compound; symmetry; system; theory; remark; result; experimental value
macedonite (lead titanate); -; -; PBEsol on HSE06 bands + SOC; -; "p-type carrier mobility at 300 K (orientational average) 61.21 cm²/Vs; hole mobility perpendicular to the c axis at 300 K 76.33 cm²/Vs; μ_h,c (300 K) 30.96 cm²/Vs; μ_p (∥ stress, 300 K) 76.33 cm²/Vs; average μ_h normal to the stress axis at 300 K 53.65 cm²/Vs"; -
BSe (boron monoselenide); R-3m; -; PBEsol on HSE06 bands + SOC; doubtful; "p-type carrier mobility at 300 K (orientational average) 313.1 cm²/Vs; μ_h,c (300 K) 561.5 cm²/Vs; μ_h,⊥ (⊥ to strained plane, T = 300 K) 561.5 cm²/Vs"; -
ordered In₀.₅Ga₀.₅S; Cm; -; PBEsol on HSE06 bands + SOC; doubtful: the result may have an error that comes from the set-up or the analysis; p-type carrier mobility at 300 K (orientational average) 80.82 cm²/Vs; -
SiSbH; R3m; -; PBEsol on HSE06 bands + SOC; doubtful; "p-type carrier mobility at 300 K (orientational average) 368.9 cm²/Vs; hole mobility perpendicular to the c axis at 300 K 552.8 cm²/Vs; μ_h,c (300 K) 0.996 cm²/Vs"; -
ordered Ga₀.₂₅Al₀.₇₅N; P-43m; -1.5% isotropic strain within the (111) plane; PBEsol on HSE06 bands + SOC; doubtful; "p-type carrier mobility at 300 K (orientational average) 38.70 cm²/Vs; μ_h,⊥ (⊥ to strained plane, T = 300 K) 12.22 cm²/Vs"; -
r-BN; R3m; +2% biaxial strain in the (0001) plane; PBEsol on HSE06 bands + SOC; -; "p-type carrier mobility at 300 K (orientational average) 121.0 cm²/Vs; mean in-plane hole mobility at 300 K (plane of strain) 168.2 cm²/Vs; μ_h,⊥ (⊥ to strained plane, T = 300 K) 26.51 cm²/Vs"; BN (cubic, F-43m): hole mobility 500 cm²/(V s) (5e+18 carriers per cm³, Hall mobility, p-type)
GaPtNb; F-43m; -1% [001] uniaxial strain; PBEsol on HSE06 bands + SOC; -; "p-type carrier mobility at 300 K (orientational average) 920.8 cm²/Vs; μ_p (∥ stress, 300 K) 851.1 cm²/Vs; average μ_h normal to the stress axis at 300 K 955.5 cm²/Vs"; -
PtTiSi; F-43m; +1% isotropic strain within the (110) plane; PBEsol on HSE06 bands + SOC; -; "p-type carrier mobility at 300 K (orientational average) 89.42 cm²/Vs; mean in-plane hole mobility at 300 K (plane of strain) 61.09 cm²/Vs; μ_h,⊥ (⊥ to strained plane, T = 300 K) 146.1 cm²/Vs"; -
IrLiSe₂; P-3m1; -; PBEsol on HSE06 bands + SOC; -; "p-type carrier mobility at 300 K (orientational average) 80.52 cm²/Vs; hole mobility perpendicular to the c axis at 300 K 92.39 cm²/Vs; μ_h,c (300 K) 56.79 cm²/Vs"; -
ZnBeTe₂; P-4m2; -0.75% [001] uniaxial strain; PBEsol on HSE06 bands + SOC; -; "p-type carrier mobility at 300 K (orientational average) 213.1 cm²/Vs; μ_p (∥ stress, 300 K) 187.2 cm²/Vs; average μ_h normal to the stress axis at 300 K 226.0 cm²/Vs"; -
AlBNAs; R3m; -; PBEsol on HSE06 bands + SOC; doubtful; "p-type carrier mobility at 300 K (orientational average) 303.1 cm²/Vs; hole mobility perpendicular to the c axis at 300 K 437.8 cm²/Vs; μ_h,c (300 K) 33.64 cm²/Vs; mean in-plane hole mobility at 300 K (plane of strain) 235.7 cm²/Vs; μ_h,⊥ (⊥ to strained plane, T = 300 K) 437.8 cm²/Vs"; -
wurtzite beryllium sulfide; -; +1.5% isotropic strain within the (11-20) plane; PBEsol on HSE06 bands + SOC; -; "p-type carrier mobility at 300 K (orientational average) 182.9 cm²/Vs; mean in-plane hole mobility at 300 K (plane of strain) 95.99 cm²/Vs; μ_h,⊥ (⊥ to strained plane, T = 300 K) 356.8 cm²/Vs"; -
TiSiC2; P-4m2; at 6 GPa; PBEsol on HSE06 bands + SOC; -; "p-type carrier mobility at 300 K (orientational average) 262.4 cm²/Vs; hole mobility perpendicular to the c axis at 300 K 158.4 cm²/Vs; μ_h,c (300 K) 470.3 cm²/Vs"; -
GeSi3; R3m; +0.8% biaxial strain in the (0001) plane; PBEsol on HSE06 bands + SOC; doubtful; "p-type carrier mobility at 300 K (orientational average) 1349 cm²/Vs; mean in-plane hole mobility at 300 K (plane of strain) 607.4 cm²/Vs; μ_h,⊥ (⊥ to strained plane, T = 300 K) 2831 cm²/Vs"; -
marcasite-type osmium diphosphide; -; -; PBEsol on HSE06 bands + SOC; -; p-type carrier mobility at 300 K (orientational average) 54.13 cm²/Vs; -
NbN; I41md; -; PBEsol on HSE06 bands + SOC; -; "p-type carrier mobility at 300 K (orientational average) 4627 cm²/Vs; hole mobility perpendicular to the c axis at 300 K 5610 cm²/Vs; μ_h,c (300 K) 2661 cm²/Vs; mean in-plane hole mobility at 300 K (plane of strain) 5610 cm²/Vs; μ_h,⊥ (⊥ to strained plane, T = 300 K) 2661 cm²/Vs"; -
K2Mg2PAs; P4mm; -; PBEsol on HSE06 bands + SOC; doubtful: a label or description may not fit the structure that was computed; p-type carrier mobility at 300 K (orientational average) 15.51 cm²/Vs; -
half-Heusler IrTiAs; F-43m; -; PBEsol on HSE06 bands + SOC; -; p-type carrier mobility at 300 K (orientational average) 160.3 cm²/Vs; -
2H-tungsten diselenide; -; strained +3.6% in shear between [11-20] and [0001]; PBEsol on HSE06 bands + SOC; -; p-type carrier mobility at 300 K (orientational average) 438.7 cm²/Vs; unstrained WSe2 (P63/mmc): hole mobility 80 cm²/(V s)
ordered Ge₀.₁₂₅Si₀.₈₇₅; P3m1; -1% isotropic strain within the (10-10) plane; PBEsol on HSE06 bands + SOC; doubtful; "p-type carrier mobility at 300 K (orientational average) 2854 cm²/Vs; μ_h,⊥ (⊥ to strained plane, T = 300 K) 1496 cm²/Vs"; -
TaPtGa; F-43m; -2% uniaxial strain along [110]; PBEsol on HSE06 bands + SOC; -; "p-type carrier mobility at 300 K (orientational average) 372.0 cm²/Vs; μ_p (∥ stress, 300 K) 432.7 cm²/Vs; average μ_h normal to the stress axis at 300 K 341.7 cm²/Vs"; -
AgGeP; R3m; -; PBEsol on HSE06 bands + SOC; -; "p-type carrier mobility at 300 K (orientational average) 437.0 cm²/Vs; hole mobility perpendicular to the c axis at 300 K 595.6 cm²/Vs; μ_h,c (300 K) 119.8 cm²/Vs"; -
AlGa₂InP₄; P-4m2; +0.5% isotropic strain within the (001) plane; PBEsol on HSE06 bands + SOC; doubtful; "p-type carrier mobility at 300 K (orientational average) 162.4 cm²/Vs; mean in-plane hole mobility at 300 K (plane of strain) 172.0 cm²/Vs; μ_h,⊥ (⊥ to strained plane, T = 300 K) 143.2 cm²/Vs"; -
BeSe; P-3m1; -; PBEsol on HSE06 bands + SOC; -; "p-type carrier mobility at 300 K (orientational average) 195.3 cm²/Vs; hole mobility perpendicular to the c axis at 300 K 267.8 cm²/Vs; μ_h,c (300 K) 50.34 cm²/Vs"; -